DFT results

formula, space group, case, method, remark, result
ZnAl2SnN4, Pm, -, r²SCAN, -, CBM effective mass 0.20 m_0
RbNaAuBi, Ama2, -, r²SCAN, doubtful, mean high-frequency relative permittivity 9.514; zero-frequency electronic refractive index (directional average) 3.084
Cu2ZnSiS3Se, Cm, -, PET-MAD-S 1.6+D3(BJ) (machine-learned potential), -, softest optical mode frequency at q = 0 (negative if unstable) 69.10 cm^-1
LuScTi4Co6, I4/mmm, -, rMS-RPBEl, -, D(E) averaged from about 0.4 eV below to about 0.4 eV above EF 0.475 states/eV per atom; spin polarization around the Fermi energy 57.08 %; largest local magnetic moment (spin contribution) 1.195 μB
GeO, P63mc, -, HSE, -, calculated smallest valence-to-conduction band gap at the same k-point 2.921 eV
CuNiAgIn2, Cm, -, r²SCAN, -, mean atomic volume 17 Å³/atom
Hg2Zn3S4Se, I-4m2, -, HSE, -, calculated energy band gap 1.2 eV
LiZr3, P63/mmc, -, GGA-PBEsol, -, E_form 0.2 eV atom⁻¹
Ga2B2P3Sb, R3m, -, r2SCAN0, -, calculated energy band gap 2.1 eV
Cu3In3SiSe8, P-4, -, HSE, -, calculated smallest valence-to-conduction band gap at the same k-point 1.473 eV
Y3AgZn2, P4/mmm, -, HSE, without LO-TO splitting, top zone-centre optical mode 148 cm^-1
InGaAlAs3, Imm2, on the lattice of InGaAlP3, DD-r2SCANH, -, calculated smallest valence-to-conduction band gap at the same k-point 2.083 eV
Hf2MnRh, P4/mmm, -1.6% uniaxial strain along [110], r²SCAN, -, mean atomic volume 16 Å³/atom
SnSi2Ge2O9, C2, -, r²SCAN, -, crystal density 4.589 g/cm3; mean nearest-neighbour (NN) spacing 1.712 Å; unit cell dimension a 7.258 Å; length of lattice vector b 11.36 Å; c 4.497 Å; conventional unit-cell parameter β 115.1 degrees
Hf3N4, C2/m, -, r²SCAN, -, mean high-frequency relative permittivity 8.544; zero-frequency electronic refractive index (directional average) 2.923
PdNi2Zn, P4/mmm, -, GGA-PBEsol, -, D(E) averaged from about 0.2 eV below to about 0.2 eV above EF 0.959 states/eV per atom; spin polarization around the Fermi energy -45.29 %; VRH shear modulus G 67.86 GPa; aggregate Young's modulus Y (VRH) 182.0 GPa; elastic stiffness c11 237.9 GPa; elastic stiffness c12 178.5 GPa